{"compound": "VPt₈Ga₂", "space_group": "C2/m", "method": "r²SCAN", "⟨q_Bader⟩(V) [e]": 1.44, "⟨q_Bader⟩(Pt) [e]": -0.42, "⟨q_Bader⟩(Ga) [e]": 0.94}
{"compound": "VCr₄Al", "space_group": "F4̄3m", "method": "r²SCAN", "⟨q_Bader⟩(V) [e]": 0.80, "⟨q_Bader⟩(Cr) [e]": -0.50, "⟨q_Bader⟩(Al) [e]": 1.20}
{"compound": "Hf₄PdAu", "space_group": "P4/mmm", "method": "r²SCAN", "⟨q_Bader⟩(Pd) [e]": -1.53, "⟨q_Bader⟩(Au) [e]": -1.50}
{"compound": "ordered Mg₂Sn₀.₅Si₀.₅", "space_group": "P4/mmm", "method": "r²SCAN", "⟨q_Bader⟩(Mg) [e]": 1.54, "⟨q_Bader⟩(Sn) [e]": -3.05, "⟨q_Bader⟩(Si) [e]": -3.10}
{"compound": "AuIn₅", "space_group": "C2/m", "method": "r²SCAN", "⟨q_Bader⟩(Au) [e]": -0.88, "⟨q_Bader⟩(In) [e]": 0.18}
{"compound": "La₂Ir₄CuSn₃", "space_group": "P4̄m2", "method": "r²SCAN", "⟨q_Bader⟩(La) [e]": 1.66, "⟨q_Bader⟩(Ir) [e]": -1.21, "⟨q_Bader⟩(Cu) [e]": 0.06, "⟨q_Bader⟩(Sn) [e]": 0.49}
{"compound": "ScPt₆Cu", "space_group": "P4/mmm", "method": "r²SCAN", "⟨q_Bader⟩(Sc) [e]": 1.72, "⟨q_Bader⟩(Pt) [e]": -0.37, "⟨q_Bader⟩(Cu) [e]": 0.48}
{"compound": "Fe₂F₅·2H₂O", "space_group": "C2/c", "method": "r2SCAN+U", "⟨q_Bader⟩(Fe) [e]": 1.89, "⟨q_Bader⟩(O) [e]": -1.24, "⟨q_Bader⟩(H) [e]": 0.64, "⟨q_Bader⟩(F) [e]": -0.77}
{"compound": "RuI₂Br", "space_group": "Ama2", "method": "r2SCAN+rVV10", "⟨q_Bader⟩(Ru) [e]": 0.60, "⟨q_Bader⟩(I) [e]": -0.11, "⟨q_Bader⟩(Br) [e]": -0.37}
{"compound": "NiV₃O₈", "space_group": "C2", "method": "r2SCAN+U", "⟨q_Bader⟩(Ni) [e]": 1.44, "⟨q_Bader⟩(V) [e]": 2.27, "⟨q_Bader⟩(O) [e]": -1.03}
{"compound": "TeS₇Br₂", "space_group": "Pnma", "method": "r2SCAN+rVV10", "⟨q_Bader⟩(Te) [e]": 1.12, "⟨q_Bader⟩(S) [e]": -0.04, "⟨q_Bader⟩(Br) [e]": -0.43}
{"compound": "Zr2ZnGa", "space_group": "P4/mmm", "method": "r²SCAN", "⟨q_Bader⟩(Zr) [e]": 1.02, "⟨q_Bader⟩(Zn) [e]": -0.87, "⟨q_Bader⟩(Ga) [e]": -1.17}
{"compound": "Y3Ag4Al2", "space_group": "C2/m", "method": "r²SCAN", "⟨q_Bader⟩(Y) [e]": 1.68, "⟨q_Bader⟩(Ag) [e]": -1.45, "⟨q_Bader⟩(Al) [e]": 0.38}
{"compound": "Mg₆Sn₂Ge", "space_group": "P3̄m1", "method": "r²SCAN", "⟨q_Bader⟩(Mg) [e]": 1.53, "⟨q_Bader⟩(Sn) [e]": -3.05, "⟨q_Bader⟩(Ge) [e]": -3.07}
{"compound": "NaCa₂TcH₆", "space_group": "Fm3̄m", "method": "r²SCAN", "⟨q_Bader⟩(Na) [e]": 0.80, "⟨q_Bader⟩(Ca) [e]": 1.47, "⟨q_Bader⟩(Tc) [e]": 0.10, "⟨q_Bader⟩(H) [e]": -0.64}
{"compound": "Sc₈MnZn₂", "space_group": "C2/m", "method": "r²SCAN", "⟨q_Bader⟩(Sc) [e]": 1.11, "⟨q_Bader⟩(Mn) [e]": -3.44, "⟨q_Bader⟩(Zn) [e]": -2.72}
{"compound": "PaI4", "space_group": "C2/c", "method": "r2SCAN+rVV10", "⟨q_Bader⟩(Pa) [e]": 2.08, "⟨q_Bader⟩(I) [e]": -0.52}
{"compound": "La2NiAuC", "space_group": "P4/mmm", "method": "r²SCAN", "⟨q_Bader⟩(La) [e]": 1.53, "⟨q_Bader⟩(Ni) [e]": -0.18, "⟨q_Bader⟩(Au) [e]": -1.41, "⟨q_Bader⟩(C) [e]": -1.47}
{"compound": "La3SiO2N3", "space_group": "Fmm2", "method": "r²SCAN", "⟨q_Bader⟩(La) [e]": 1.98, "⟨q_Bader⟩(Si) [e]": 3.14, "⟨q_Bader⟩(O) [e]": -1.49, "⟨q_Bader⟩(N) [e]": -2.04}
{"compound": "Na3Dy2HoS6", "space_group": "C2/m", "method": "r²SCAN", "⟨q_Bader⟩(Na) [e]": 0.87, "⟨q_Bader⟩(Dy) [e]": 1.96, "⟨q_Bader⟩(Ho) [e]": 1.97, "⟨q_Bader⟩(S) [e]": -1.42}
{"compound": "Bi₂Te₃ (bismuth(III) telluride)", "space_group": "R3̄c", "method": "r2SCAN+rVV10", "⟨q_Bader⟩(Bi) [e]": 0.85, "⟨q_Bader⟩(Te) [e]": -0.57}
{"compound": "apatite-type Ba₅Mn₃O₁₂F", "method": "r2SCAN+U", "⟨q_Bader⟩(Ba) [e]": 1.65, "⟨q_Bader⟩(Mn) [e]": 1.95, "⟨q_Bader⟩(O) [e]": -1.10, "⟨q_Bader⟩(F) [e]": -0.88}
{"compound": "C₁₀H₁₂BN₃O₂", "space_group": "Pc", "method": "r2SCAN+rVV10", "⟨q_Bader⟩(C) [e]": 0.16, "⟨q_Bader⟩(H) [e]": 0.18, "⟨q_Bader⟩(B) [e]": 2.26, "⟨q_Bader⟩(O) [e]": -1.35, "⟨q_Bader⟩(N) [e]": -1.10}
{"compound": "Rb3Y(IO3)6", "space_group": "P-1", "method": "r²SCAN", "⟨q_Bader⟩(Rb) [e]": 0.89, "⟨q_Bader⟩(Y) [e]": 2.33, "⟨q_Bader⟩(I) [e]": 2.70, "⟨q_Bader⟩(O) [e]": -1.18}
{"compound": "CrRh2Pd", "space_group": "R-3m", "method": "r²SCAN", "⟨q_Bader⟩(Cr) [e]": 0.80, "⟨q_Bader⟩(Rh) [e]": -0.35, "⟨q_Bader⟩(Pd) [e]": -0.09}
{"compound": "MnZrTiSe4", "space_group": "Cm", "method": "r²SCAN", "⟨q_Bader⟩(Mn) [e]": 1.13, "⟨q_Bader⟩(Zr) [e]": 1.89, "⟨q_Bader⟩(Ti) [e]": 1.52, "⟨q_Bader⟩(Se) [e]": -1.13}
{"compound": "Rb3BiU3Se8", "space_group": "R-3m", "method": "r2SCAN+rVV10", "⟨q_Bader⟩(Rb) [e]": 0.80, "⟨q_Bader⟩(Bi) [e]": 1.15, "⟨q_Bader⟩(U) [e]": 1.89, "⟨q_Bader⟩(Se) [e]": -1.15}
{"compound": "C₁₃H₁₉ClGeN₂", "space_group": "P1̄", "method": "r2SCAN+rVV10", "⟨q_Bader⟩(N) [e]": -1.34, "⟨q_Bader⟩(H) [e]": 0.03, "⟨q_Bader⟩(Ge) [e]": 1.14, "⟨q_Bader⟩(C) [e]": 0.13, "⟨q_Bader⟩(Cl) [e]": -0.67}
{"compound": "Y₃Ir₂PdAl₃", "space_group": "P6̄2m", "method": "r²SCAN", "⟨q_Bader⟩(Y) [e]": 1.67, "⟨q_Bader⟩(Ir) [e]": -2.83, "⟨q_Bader⟩(Pd) [e]": -2.90, "⟨q_Bader⟩(Al) [e]": 1.18}
{"compound": "La2FeNiGe4", "space_group": "Amm2", "method": "r²SCAN", "⟨q_Bader⟩(La) [e]": 1.51, "⟨q_Bader⟩(Fe) [e]": -0.03, "⟨q_Bader⟩(Ni) [e]": -0.40, "⟨q_Bader⟩(Ge) [e]": -0.65}
{"compound": "CsPbGaF₆", "space_group": "P312", "method": "r²SCAN", "⟨q_Bader⟩(Cs) [e]": 0.95, "⟨q_Bader⟩(Pb) [e]": 1.61, "⟨q_Bader⟩(Ga) [e]": 2.18, "⟨q_Bader⟩(F) [e]": -0.79}
{"compound": "Ti₄Sn₂BN", "space_group": "P3̄m1", "method": "r²SCAN", "⟨q_Bader⟩(Ti) [e]": 1.42, "⟨q_Bader⟩(Sn) [e]": -0.88, "⟨q_Bader⟩(B) [e]": -1.96, "⟨q_Bader⟩(N) [e]": -1.96}